Computed values

When TaNa3S2Se2 (Fmm2, orthorhombic) is calculated with HSE06, the formation energy from the elements is -1.17 eV atom⁻¹.
When GaNi2Mg (P4/mmm, tetragonal) (at the lattice parameters of MgPt2Ga) is calculated with GGA-PBEsol, the density of states N(E) averaged over approximately EF ± 0.2 eV is 0.572 states/eV per atom, the average electron speed at the Fermi level is 4.558 10⁵ m/s and the maximum local spin moment is 0.000 μB.